Calculated properties

triclinic Y$_2$Si$_3$ in P$\bar{1}$ was studied in DFT (PBEsol), where its bulk modulus equals 88 GPa.
PbS3 in P21/m was studied in r²SCAN+rVV10, where its bulk modulus equals 20 GPa.
Within r2SCAN meta-GGA, D024 Pt$_3$Hf is found to have a bulk modulus of 251 GPa.
Within r²SCAN+rVV10, rhombohedral MgC$_2$S$_2$O$_6$F$_6$ in R$\bar{3}$ is found to have a bulk modulus of 17 GPa.
Within r2SCAN meta-GGA, monoclinic Mo$_2$WTi$_3$B$_4$ in Pm is found to have a bulk modulus of 258 GPa.
tetragonal TiMg in P4/nmm was studied in r2SCAN meta-GGA, where its bulk modulus equals 64 GPa.
B33 PtHf was studied in r²SCAN+rVV10, where its bulk modulus equals 196 GPa.
Within r2SCAN meta-GGA, triclinic ReSi$_{23}$O$_{48}$ in P1 is found to have a bulk modulus of 34 GPa.
tetragonal NbBa$_2$O$_4$ in I4/mmm was studied in r2SCAN meta-GGA, where its bulk modulus equals 121 GPa.
Within r2SCAN meta-GGA, cubic Zn$_8$Se$_7$S in F$\bar{4}$3m is found to have a bulk modulus of 67 GPa.
orthorhombic PtSc$_4$Te in Pnma was studied in r2SCAN meta-GGA, where its bulk modulus equals 81 GPa.
triclinic MgZr(PO$_4$)$_2$·4H$_2$O in P$\bar{1}$ was studied in r²SCAN+rVV10, where its bulk modulus equals 40 GPa.